| Formula | Symmetry | System | observed | Method | Remark | Result |
|---|---|---|---|---|---|---|
| Ca₃Ga₂O₆ | I4/mmm, tetragonal | - | - | LDA | - | V/N 11.9 Å3/atom |
| Y4GeO8 | C2/m | - | Y4GeO8 (phase not stated): refractive index = 1.887 | r²SCAN | - | min. optical phonon freq. at Γ (imag. as negative) -222.8 cm^-1; relative permittivity ε_r (electronic contribution, averaged over directions) 3.811; n_avg (long-wavelength limit, mean over directions) 1.952 |
| ordered In₀.₇₅Al₀.₂₅P₀.₇₅As₀.₂₅ | Amm2, orthorhombic | under biaxial strain of +1.2% in the (010) plane | - | r²SCAN | without LO-TO splitting | highest optical phonon frequency at Γ 393 cm^-1 |
| Cs2HgClBr3 | Immm | - | - | HSE06 | - | calculated direct band gap 3.121 eV |
| Sr3Ag2Mg2P4 | P-3m1 | +2% biaxial strain in the (10-10) plane | - | HSE06 | - | calculated direct band gap 1.052 eV; strain energy E_s 6.630 meV atom⁻¹; ⟨σ_∥⟩ (tension positive) 2.197 GPa |
| Cs₂AgAuTe₂ | P6̄m2, hexagonal | +1% uniaxial deformation along [0001] | - | PBEsol | without LO-TO splitting | highest optical phonon frequency at Γ 146 cm^-1 |
| FeCuN | P4/nmm, tetragonal | under 8 GPa | - | PBEsol | - | average DOS within approximately ±0.2 eV of the Fermi level 0.813 states/eV per atom; spin polarization P close to the Fermi level -46.80 %; largest on-site spin moment 1.666 μB |
| In₃Al₂N₄Sb | R3m, rhombohedral | - | - | PET-MAD-S 1.6 (machine-learned potential) | - | V/N 16.5 Å3/atom |